| Formula | Space group | Case | Functional | Result |
|---|---|---|---|---|
| Mg3NbAu4 | P4/mmm, No. 123 | +1% isotropic strain within the (001) plane | DFT-HSE06 | strain energy per atom 1.165 meV per atom; mean in-plane stress (negative in compression) 1.151 GPa |
| Ge4SPoTe2 | Fmm2 | +1.6% biaxial strain in the (001) plane | PET-MAD-S 1.6 (machine-learned potential) | strain energy per atom 3.277 meV per atom; mean in-plane stress (negative in compression) 1.176 GPa |
| Nb4Ga3 | P6/mmm, No. 191 | +0.5% [1-100] uniaxial strain | PET-OMAD-S (machine-learned potential) | strain energy per atom 0.211 meV per atom; uniaxial stress σ (positive in tension) 0.857 GPa |
| RuO2 | P4_2/mnm, No. 136 | ε_biax = -3% in the (001) plane, all other strains zero | GFN1-xTB (tight binding) | strain energy per atom 22.60 meV per atom; mean in-plane stress (negative in compression) -13.10 GPa |
| Ni4Pt4Cu | I4/mmm | -1.5% biaxial strain in the (110) plane | EAM (force field) | strain energy per atom 2.831 meV per atom; mean in-plane stress (negative in compression) -2.500 GPa |
| zinc-blende HgSe | F-43m | +1.2% shear strain between [110] and [001] | MS0 | strain energy per atom 0.304 meV per atom; stress in shear 0.278 GPa |
| Co4Cu5Ni | P2/m, No. 10 | under uniaxial strain of +1.6% in the [100] direction, other dimensions fixed | PET-OMat-S (machine-learned potential) | strain energy per atom 2.346 meV per atom; uniaxial stress σ (positive in tension) 4.031 GPa |
| Ca3SiO | Imma, No. 74 | -1% [100] uniaxial strain | MS-B86bl | strain energy per atom 0.858 meV per atom; uniaxial stress σ (positive in tension) -1.238 GPa |